Calculated properties

ScCo₂In in Pmma, no. 51 by r²SCAN (remark: the magnetic order is undecided) -> net spin moment 0.00 μB per atom